Relaxed structures from a DFT study of B on Si's site at the Si core of the Frank partial of vacancy type in SiC (P63mc)

They can include metastable forms and reference structures, such as a clean host or a free molecule. Learned potentials proposed many of the starting structures, and made any amorphous part.

The defect in the dipole's cell (BC360Si359, charge +1), relaxed in r2SCAN:
720
Lattice="15.9459 -19.0004 0.0069 16.0182 19.0004 0.1043 0 0 12.3107" pbc="T T T"
Si 21.266 -10.878 0.045
C 15.936 -9.075 0.032
Si 19.473 -8.428 0.049
C 21.255 -8.984 0.054
Si 24.792 -8.034 0.065
C 14.193 -6.493 0.05
C 19.483 -6.537 0.071
Si 15.977 -5.932 0.067
Si 21.234 -5.848 0.072
C 16.025 -4.061 0.101
C 21.262 -3.977 0.096
C 10.706 -3.713 0.066
Si 17.786 -3.437 0.105
Si 12.544 -3.339 0.1
C 17.861 -1.564 0.139
Si 21.284 -0.915 0.103
C 8.988 2.868 0.119
C 19.481 3.42 0.141
Si 21.251 3.96 0.135
Si 16.026 4.058 0.146
C 10.688 5.612 0.115
Si 7.12 5.752 0.066
C 21.279 5.823 0.107
C 16.009 5.932 0.119
Si 12.457 6.38 0.116
Si 17.77 6.569 0.111
C 7.129 7.663 0.065
C 12.466 8.263 0.096
C 17.768 8.461 0.09
Si 10.659 8.689 0.087
Si 15.993 9.079 0.09
C 10.659 10.58 0.068
C 12.685 -1.512 0.181
Si 10.975 -0.87 0.231
Si 16.119 -0.934 0.152
C 16.112 0.931 0.183
C 21.147 0.902 0.193
Si 14.378 1.552 0.201
Si 19.461 1.553 0.171
C 14.288 3.413 0.158
Si 10.731 3.75 0.152
C 11.038 0.919 0.29
Si 9.219 1.025 0.396
Si 6.358 0.228 1.224
C 4.496 -0.359 1.348
C 7.997 -3.324 1.408
C 2.632 -2.904 1.448
Si 4.461 -2.309 1.421
Si 0.804 0.327 1.431
C 16.794 -16.751 1.474
C 18.624 -14.197 1.522
C 13.239 -14.046 1.506
Si 15.038 -13.49 1.518
Si 20.411 -13.514 1.549
C 15.043 -11.573 1.545
C 9.728 -11.128 1.521
Si 13.284 -10.833 1.539
C 7.945 -8.404 1.504
Si 11.512 -8.157 1.541
C 6.165 -5.684 1.478
Si 7.97 -5.232 1.464
C 30.909 -0.303 1.549
Si 27.217 0.512 1.545
C 6.352 2.288 1.48
Si 2.674 2.88 1.472
C 20.405 -11.581 1.575
Si 18.61 -10.992 1.563
C 18.6 -9.091 1.581
C 13.264 -8.94 1.557
C 23.924 -8.733 1.603
Si 16.829 -8.456 1.577
Si 22.118 -8.292 1.596
C 16.843 -6.567 1.602
C 22.121 -6.411 1.61
C 11.517 -6.274 1.557
Si 18.606 -5.933 1.612
Si 13.335 -5.836 1.591
Si 23.861 -5.692 1.604
C 18.643 -4.06 1.638
C 13.393 -3.987 1.635
C 23.864 -3.824 1.605
Si 15.175 -3.419 1.645
Si 20.387 -3.396 1.64
Si 25.55 -3.139 1.598
Si 9.815 -3.015 1.608
C 29.115 -2.92 1.576
Si 23.695 -0.47 1.618
C 25.288 0.493 1.598
C 27.391 2.5 1.574
Si 29.207 3.022 1.584
Si 8.038 3.311 1.632
Si 23.898 3.701 1.597
C 8.031 5.225 1.618
C 23.938 5.572 1.61
Si 25.749 5.97 1.606
Si 9.777 6.103 1.645
Si 20.419 6.489 1.64
C 9.797 7.992 1.628
Si 7.981 8.381 1.606
C 15.122 8.427 1.633
C 20.42 8.374 1.622
Si 23.995 8.703 1.613
Si 13.329 8.946 1.631
Si 18.658 9.07 1.624
C 13.318 10.852 1.61
C 18.644 10.97 1.607
Si 11.512 11.303 1.605
Si 22.204 11.404 1.604
Si 16.862 11.632 1.606
C 11.491 13.237 1.594
C 16.844 13.555 1.587
Si 13.228 14.102 1.587
Si 18.644 14.17 1.579
Si 14.988 16.761 1.562
C 15.269 -1.555 1.691
C 20.475 -1.536 1.677
Si 13.541 -0.916 1.718
Si 18.71 -0.934 1.684
C 18.68 0.928 1.735
Si 22.079 1.397 1.709
Si 16.943 1.563 1.724
C 11.676 3.325 1.702
C 22.114 3.27 1.659
C 16.89 3.439 1.688
Si 13.406 3.993 1.692
Si 18.637 4.052 1.68
C 13.37 5.847 1.66
C 18.641 5.926 1.653
Si 15.124 6.539 1.654
C 9.946 -1.181 1.799
C 13.56 0.927 1.751
Si 11.821 1.509 1.804
C 8.761 -0.07 2.045
C 7.281 -0.563 2.612
Si 7.181 -2.516 2.902
Si 3.574 0.306 2.921
C 14.06 -16.691 3.016
Si 15.89 -16.095 3.02
Si 12.379 -13.322 3.049
Si 8.846 -7.862 3.042
C 8.831 -5.961 3.02
Si 5.315 -4.954 3.01
C 5.347 -3.008 2.97
C 1.727 -0.324 2.961
B 24.982 1.313 3.026
C 3.593 2.239 3.002
Si 5.41 2.91 3.028
C 15.922 -14.172 3.051
Si 17.72 -13.553 3.065
C 17.721 -11.634 3.094
C 12.376 -11.406 3.073
Si 15.945 -10.97 3.088
Si 21.266 -10.878 3.122
Si 10.633 -10.587 3.062
C 15.936 -9.075 3.109
C 21.255 -8.984 3.129
C 10.598 -8.694 3.072
Si 14.177 -8.371 3.101
Si 19.473 -8.428 3.126
Si 24.793 -8.033 3.143
C 14.193 -6.493 3.127
C 19.483 -6.538 3.147
C 24.791 -6.15 3.14
Si 15.978 -5.931 3.144
Si 10.658 -5.579 3.095
Si 26.509 -5.283 3.143
C 10.705 -3.713 3.143
Si 22.992 -3.27 3.149
C 26.48 -3.249 3.134
Si 28.197 -2.29 3.114
C 23.12 -1.398 3.145
C 28.117 -0.266 3.079
Si 29.997 0.362 3.093
C 24.685 2.869 3.105
Si 26.565 3.277 3.122
C 5.388 4.876 3.081
C 26.587 5.199 3.143
Si 7.12 5.752 3.144
Si 23.083 6.294 3.141
C 7.129 7.663 3.143
C 23.08 8.175 3.148
C 10.66 10.58 3.145
C 21.306 10.833 3.144
C 15.975 10.983 3.148
Si 14.178 11.558 3.145
Si 19.542 11.579 3.142
C 14.148 13.502 3.127
C 19.53 13.501 3.122
Si 15.936 14.19 3.123
C 15.909 16.119 3.104
Si 17.737 16.751 3.09
Si 21.234 -5.85 3.155
C 16.026 -4.061 3.178
C 21.263 -3.981 3.167
Si 17.786 -3.437 3.183
Si 12.543 -3.339 3.178
C 17.862 -1.565 3.22
Si 16.12 -0.936 3.231
Si 21.312 -0.917 3.249
C 8.988 2.868 3.196
C 14.29 3.412 3.235
C 19.497 3.414 3.218
Si 10.731 3.75 3.229
Si 21.266 3.943 3.203
Si 16.028 4.058 3.224
C 10.688 5.612 3.192
C 21.286 5.812 3.171
C 16.009 5.932 3.197
Si 12.456 6.38 3.194
Si 17.771 6.568 3.188
C 12.466 8.263 3.174
C 17.768 8.46 3.167
Si 10.659 8.689 3.165
Si 21.326 8.94 3.155
Si 15.993 9.079 3.167
C 12.684 -1.513 3.259
Si 10.974 -0.87 3.309
C 16.115 0.929 3.262
C 21.31 0.914 3.339
Si 14.38 1.551 3.279
Si 19.548 1.551 3.275
C 11.037 0.919 3.368
Si 9.218 1.025 3.474
Si 6.358 0.228 4.301
C 4.496 -0.359 4.426
C 25.325 0.514 4.405
Si 7.969 -5.232 4.541
C 7.997 -3.324 4.485
C 2.631 -2.904 4.527
Si 4.461 -2.309 4.499
Si 0.806 0.326 4.513
C 16.795 -16.751 4.553
C 18.624 -14.197 4.6
C 13.242 -14.041 4.584
Si 15.04 -13.487 4.593
Si 20.412 -13.514 4.626
C 15.045 -11.571 4.621
C 9.731 -11.121 4.599
Si 18.61 -10.993 4.64
Si 13.285 -10.832 4.614
C 13.265 -8.939 4.631
C 7.945 -8.402 4.58
Si 11.512 -8.157 4.616
C 11.516 -6.274 4.634
C 6.164 -5.684 4.556
Si 24.238 -1.037 4.604
C 30.914 -0.304 4.632
Si 27.24 0.533 4.596
C 6.352 2.288 4.558
Si 2.674 2.88 4.551
Si 14.987 16.76 4.643
C 20.405 -11.581 4.652
C 18.6 -9.092 4.658
C 23.925 -8.734 4.68
Si 16.829 -8.457 4.654
Si 22.117 -8.296 4.675
C 16.843 -6.568 4.679
C 22.118 -6.424 4.687
Si 18.606 -5.936 4.69
Si 13.335 -5.837 4.668
Si 23.858 -5.691 4.686
C 18.643 -4.064 4.714
C 13.392 -3.987 4.712
C 23.846 -3.866 4.676
Si 15.175 -3.42 4.723
Si 20.389 -3.403 4.719
Si 9.814 -3.015 4.686
Si 25.48 -2.935 4.695
C 29.115 -2.924 4.654
C 27.397 2.515 4.661
Si 29.211 3.029 4.666
Si 8.038 3.311 4.709
Si 23.896 3.737 4.658
C 8.031 5.225 4.695
C 23.943 5.597 4.661
C 13.37 5.847 4.737
C 18.643 5.925 4.728
Si 25.754 5.979 4.687
Si 9.777 6.104 4.723
Si 15.124 6.539 4.732
Si 20.422 6.487 4.711
C 9.797 7.992 4.706
Si 7.982 8.382 4.684
C 15.122 8.427 4.71
C 20.422 8.373 4.695
Si 23.996 8.706 4.686
Si 13.329 8.947 4.709
Si 18.659 9.069 4.7
C 13.317 10.854 4.687
C 18.644 10.97 4.684
Si 11.51 11.307 4.682
Si 22.203 11.404 4.68
Si 16.862 11.632 4.683
C 11.493 13.243 4.669
C 16.843 13.555 4.665
Si 13.227 14.102 4.664
Si 18.643 14.17 4.657
C 15.267 -1.556 4.768
C 20.466 -1.545 4.769
Si 13.54 -0.916 4.795
Si 18.711 -0.937 4.766
C 13.56 0.927 4.827
C 18.699 0.926 4.804
Si 16.955 1.562 4.794
C 11.676 3.325 4.78
C 22.102 3.337 4.76
C 16.896 3.438 4.763
Si 13.406 3.993 4.769
Si 18.644 4.05 4.756
C 9.945 -1.181 4.877
Si 11.821 1.509 4.881
Si 22.191 1.498 4.939
C 8.76 -0.07 5.122
C 7.281 -0.563 5.689
Si 24.508 1.283 5.923
C 5.346 -3.009 6.048
Si 7.18 -2.516 5.979
C 1.728 -0.325 6.04
Si 3.574 0.305 6
C 14.057 -16.692 6.095
Si 15.887 -16.096 6.099
C 15.921 -14.172 6.128
Si 17.72 -13.554 6.142
Si 12.391 -13.3 6.128
Si 10.638 -10.58 6.14
C 10.599 -8.689 6.149
Si 8.846 -7.861 6.119
C 8.83 -5.96 6.098
Si 5.314 -4.954 6.087
C 28.081 -0.271 6.149
C 3.593 2.238 6.081
Si 5.409 2.91 6.106
C 17.721 -11.634 6.172
C 12.387 -11.39 6.151
Si 15.945 -10.97 6.166
Si 21.266 -10.88 6.2
C 15.936 -9.075 6.186
C 21.254 -8.989 6.207
Si 14.176 -8.371 6.178
Si 19.473 -8.431 6.204
Si 24.797 -8.029 6.221
C 14.193 -6.493 6.204
C 19.481 -6.542 6.225
C 24.798 -6.152 6.218
Si 15.977 -5.932 6.221
Si 21.233 -5.859 6.23
Si 10.658 -5.579 6.172
Si 26.516 -5.248 6.221
C 21.254 -3.991 6.246
C 10.705 -3.713 6.221
Si 22.988 -3.295 6.217
C 26.492 -3.316 6.211
Si 28.168 -2.32 6.193
C 23.161 -1.398 6.189
Si 29.982 0.359 6.169
C 24.718 3.09 6.193
Si 26.561 3.323 6.205
C 5.388 4.876 6.158
C 26.612 5.24 6.221
Si 7.12 5.752 6.222
Si 23.082 6.304 6.214
C 7.13 7.663 6.221
C 23.082 8.182 6.223
C 17.77 8.46 6.243
Si 10.66 8.69 6.242
Si 21.325 8.941 6.231
Si 15.993 9.079 6.245
C 10.662 10.578 6.222
C 21.305 10.834 6.221
C 15.975 10.983 6.226
Si 14.177 11.558 6.223
Si 19.541 11.579 6.22
C 14.147 13.501 6.206
C 19.529 13.501 6.2
Si 15.934 14.189 6.201
C 15.908 16.118 6.183
Si 17.735 16.75 6.169
C 16.025 -4.062 6.255
Si 17.786 -3.439 6.26
Si 12.543 -3.34 6.255
C 17.858 -1.566 6.297
C 12.683 -1.513 6.335
Si 16.119 -0.936 6.308
Si 21.351 -0.909 6.301
C 16.119 0.93 6.332
C 8.987 2.868 6.274
C 14.291 3.412 6.311
C 19.494 3.417 6.3
Si 10.731 3.75 6.306
Si 21.253 3.977 6.29
Si 16.03 4.057 6.299
C 10.688 5.612 6.27
C 21.281 5.836 6.255
C 16.01 5.931 6.273
Si 12.457 6.381 6.272
Si 17.773 6.568 6.264
C 12.467 8.262 6.251
Si 10.973 -0.87 6.386
C 11.036 0.919 6.444
C 21.273 0.915 6.43
Si 19.535 1.549 6.357
Si 14.382 1.551 6.353
Si 9.217 1.025 6.551
Si 6.358 0.228 7.38
C 4.496 -0.359 7.504
C 25.268 0.459 7.529
C 16.792 -16.753 7.631
C 6.164 -5.683 7.633
Si 7.969 -5.232 7.619
C 7.997 -3.324 7.563
C 2.63 -2.904 7.605
Si 4.461 -2.309 7.577
Si 0.8 0.325 7.589
C 6.352 2.288 7.636
Si 2.673 2.879 7.628
C 18.623 -14.198 7.678
C 13.241 -14.041 7.662
Si 15.039 -13.488 7.672
Si 20.411 -13.515 7.704
C 15.046 -11.571 7.7
C 20.405 -11.583 7.73
C 9.734 -11.109 7.677
Si 18.61 -10.994 7.718
Si 13.289 -10.826 7.694
C 18.599 -9.093 7.736
C 13.266 -8.935 7.711
Si 16.828 -8.457 7.732
C 7.944 -8.4 7.658
Si 11.512 -8.155 7.695
C 11.516 -6.273 7.712
Si 13.335 -5.837 7.745
C 29.112 -2.927 7.734
Si 24.221 -1.09 7.706
C 30.902 -0.305 7.709
Si 27.195 0.534 7.66
C 27.378 2.516 7.732
Si 29.2 3.026 7.741
Si 23.885 3.793 7.741
C 23.939 5.636 7.75
C 11.494 13.229 7.749
C 16.842 13.555 7.743
Si 13.221 14.097 7.743
Si 18.642 14.17 7.735
Si 14.979 16.758 7.72
C 23.926 -8.735 7.758
Si 22.117 -8.3 7.752
C 16.842 -6.568 7.757
C 22.117 -6.43 7.765
Si 18.605 -5.937 7.767
Si 23.859 -5.698 7.759
C 18.642 -4.064 7.792
C 13.392 -3.987 7.79
C 23.84 -3.876 7.757
Si 15.174 -3.42 7.799
Si 20.389 -3.403 7.792
Si 9.814 -3.015 7.763
Si 25.491 -2.959 7.755
C 15.264 -1.556 7.843
C 20.48 -1.545 7.826
Si 18.717 -0.938 7.835
Si 8.038 3.311 7.787
C 16.892 3.439 7.841
C 22.097 3.351 7.835
Si 13.406 3.994 7.845
Si 18.638 4.053 7.834
C 8.031 5.225 7.773
C 13.37 5.847 7.814
C 18.642 5.928 7.806
Si 25.76 5.995 7.763
Si 9.777 6.104 7.801
Si 15.125 6.539 7.808
Si 20.418 6.499 7.793
C 9.798 7.992 7.784
Si 7.983 8.382 7.762
C 15.123 8.427 7.787
C 20.42 8.381 7.775
Si 23.996 8.709 7.765
Si 13.33 8.947 7.786
Si 18.658 9.072 7.778
C 13.319 10.85 7.765
C 18.643 10.972 7.762
Si 11.512 11.31 7.76
Si 22.203 11.405 7.758
Si 16.861 11.632 7.761
Si 13.538 -0.916 7.872
C 13.557 0.927 7.9
C 18.682 0.925 7.881
Si 16.945 1.562 7.87
C 11.675 3.325 7.856
C 9.945 -1.181 7.955
Si 11.819 1.509 7.956
Si 22.16 1.509 8.015
C 8.76 -0.07 8.2
C 7.281 -0.563 8.767
Si 24.473 1.274 9.019
C 5.347 -3.009 9.126
Si 7.181 -2.516 9.057
C 1.724 -0.325 9.117
Si 3.573 0.305 9.077
C 14.051 -16.693 9.17
Si 15.884 -16.097 9.175
C 15.92 -14.173 9.207
Si 17.719 -13.554 9.22
Si 12.388 -13.302 9.204
C 12.387 -11.39 9.228
Si 15.945 -10.97 9.244
Si 10.639 -10.578 9.219
C 10.6 -8.687 9.228
Si 8.845 -7.861 9.198
C 8.83 -5.96 9.176
Si 5.314 -4.954 9.165
C 28.06 -0.268 9.222
Si 29.969 0.359 9.244
C 3.593 2.238 9.158
Si 5.409 2.91 9.184
C 5.387 4.876 9.236
Si 17.734 16.75 9.246
C 17.721 -11.635 9.25
Si 21.266 -10.88 9.278
C 15.936 -9.075 9.265
C 21.253 -8.989 9.286
Si 14.177 -8.37 9.257
Si 19.472 -8.432 9.282
Si 24.796 -8.028 9.299
C 14.193 -6.492 9.283
C 19.479 -6.543 9.303
C 24.796 -6.15 9.301
Si 15.977 -5.932 9.299
Si 21.231 -5.862 9.304
Si 10.658 -5.579 9.251
Si 26.515 -5.25 9.291
C 16.025 -4.062 9.333
C 21.25 -3.997 9.323
C 10.705 -3.713 9.299
Si 17.785 -3.44 9.336
Si 12.543 -3.339 9.333
Si 22.98 -3.302 9.294
C 26.49 -3.321 9.292
Si 28.162 -2.319 9.267
C 23.143 -1.407 9.277
C 24.705 3.086 9.262
Si 26.552 3.319 9.278
C 26.608 5.238 9.298
C 10.689 5.612 9.347
Si 7.12 5.752 9.299
C 21.278 5.84 9.336
Si 23.078 6.316 9.3
Si 12.457 6.38 9.349
Si 17.771 6.57 9.342
C 7.129 7.663 9.298
C 23.08 8.19 9.305
C 12.467 8.262 9.329
C 17.769 8.462 9.322
Si 10.66 8.69 9.32
Si 21.324 8.945 9.312
Si 15.993 9.079 9.322
C 10.662 10.579 9.301
C 21.305 10.836 9.3
C 15.974 10.984 9.304
Si 14.177 11.558 9.3
Si 19.541 11.58 9.298
C 14.146 13.502 9.286
C 19.529 13.501 9.278
Si 15.933 14.189 9.279
C 15.906 16.118 9.26
C 17.855 -1.568 9.365
C 12.684 -1.513 9.414
Si 16.115 -0.935 9.38
Si 21.338 -0.913 9.366
C 16.102 0.929 9.404
Si 14.372 1.552 9.428
Si 19.511 1.55 9.43
C 8.988 2.868 9.351
C 14.287 3.413 9.389
C 19.488 3.419 9.377
Si 10.731 3.75 9.384
Si 21.247 3.982 9.367
Si 16.025 4.059 9.376
C 16.009 5.933 9.351
Si 10.975 -0.87 9.464
C 11.038 0.919 9.522
C 21.246 0.911 9.498
Si 9.219 1.025 9.629
Si 6.358 0.228 10.457
C 7.997 -3.324 10.641
C 4.496 -0.359 10.581
C 25.253 0.467 10.646
C 16.791 -16.752 10.708
C 13.24 -14.043 10.739
Si 15.038 -13.489 10.75
C 7.944 -8.402 10.738
C 6.165 -5.683 10.712
Si 7.97 -5.232 10.697
C 2.631 -2.904 10.682
Si 4.461 -2.309 10.654
Si 0.799 0.326 10.666
Si 27.186 0.536 10.742
C 6.352 2.287 10.714
Si 2.673 2.879 10.705
C 18.623 -14.198 10.755
Si 20.411 -13.514 10.782
C 15.045 -11.572 10.778
C 20.405 -11.582 10.809
C 9.733 -11.114 10.754
Si 18.61 -10.993 10.796
Si 13.287 -10.828 10.772
C 18.6 -9.092 10.815
C 13.265 -8.936 10.789
C 23.924 -8.734 10.836
Si 16.828 -8.458 10.811
Si 22.116 -8.297 10.829
Si 11.512 -8.156 10.774
C 16.841 -6.569 10.836
C 22.116 -6.425 10.844
C 11.517 -6.273 10.791
Si 18.604 -5.937 10.844
Si 13.335 -5.836 10.824
Si 23.853 -5.69 10.834
C 23.835 -3.864 10.844
Si 9.815 -3.015 10.841
Si 25.475 -2.945 10.811
C 29.109 -2.922 10.813
Si 24.205 -1.072 10.793
C 30.897 -0.304 10.784
C 27.377 2.513 10.807
Si 29.199 3.025 10.816
Si 23.882 3.781 10.819
C 23.938 5.625 10.83
Si 25.759 5.989 10.84
Si 7.982 8.382 10.839
Si 23.996 8.705 10.848
C 13.317 10.853 10.844
C 18.643 10.971 10.841
Si 11.51 11.307 10.839
Si 22.203 11.404 10.837
Si 16.861 11.632 10.839
C 11.492 13.242 10.831
C 16.843 13.555 10.821
Si 13.225 14.103 10.822
Si 18.643 14.17 10.813
Si 14.98 16.76 10.796
C 18.64 -4.066 10.871
C 13.393 -3.987 10.868
Si 15.175 -3.419 10.878
Si 20.385 -3.409 10.866
C 15.268 -1.554 10.922
C 20.456 -1.556 10.883
Si 18.698 -0.937 10.905
C 18.643 0.925 10.942
Si 16.923 1.563 10.94
Si 8.039 3.311 10.865
C 11.675 3.325 10.935
C 22.093 3.345 10.906
C 16.886 3.44 10.918
Si 13.406 3.993 10.924
Si 18.633 4.057 10.91
C 8.031 5.225 10.851
C 13.37 5.847 10.893
C 18.64 5.93 10.885
Si 9.777 6.103 10.878
Si 15.124 6.539 10.887
Si 20.418 6.494 10.875
C 9.797 7.992 10.861
C 15.122 8.428 10.866
C 20.421 8.378 10.856
Si 13.329 8.947 10.863
Si 18.658 9.071 10.858
C 9.946 -1.181 11.032
Si 13.541 -0.915 10.95
C 13.56 0.928 10.982
Si 11.821 1.509 11.036
Si 22.118 1.503 11.072
C 8.761 -0.07 11.278
C 7.282 -0.563 11.845
Si 7.181 -2.515 12.135
C 14.054 -16.692 12.245
Si 5.315 -4.954 12.243
C 5.347 -3.009 12.203
C 1.726 -0.325 12.192
Si 3.574 0.305 12.153
Si 24.471 1.276 12.153
C 3.593 2.238 12.235
Si 15.886 -16.096 12.252
C 15.92 -14.173 12.284
Si 17.719 -13.554 12.298
Si 12.387 -13.306 12.282
C 17.72 -11.634 12.328
C 12.385 -11.394 12.306
Si 15.944 -10.97 12.322
Si 10.636 -10.584 12.298
C 10.599 -8.692 12.307
Si 14.176 -8.372 12.336
Si 8.846 -7.862 12.276
C 8.831 -5.96 12.254
Si 10.658 -5.578 12.329
Si 28.182 -2.293 12.347
C 28.058 -0.267 12.304
Si 29.976 0.365 12.323
Si 5.409 2.91 12.261
C 24.716 3.076 12.34
C 5.387 4.876 12.314
C 15.908 16.119 12.336
Si 17.736 16.751 12.322
C 24.789 -6.15 12.377
Si 26.507 -5.286 12.37
Si 22.991 -3.258 12.379
C 26.473 -3.254 12.368
C 23.131 -1.369 12.363
Si 26.56 3.309 12.355
C 26.608 5.228 12.375
Si 23.081 6.291 12.387
C 23.081 8.173 12.387
Si 21.326 8.939 12.392
C 21.306 10.833 12.378
C 15.974 10.984 12.382
Si 14.178 11.558 12.378
Si 19.542 11.579 12.376
C 14.148 13.502 12.363
C 19.53 13.501 12.355
Si 15.936 14.19 12.356
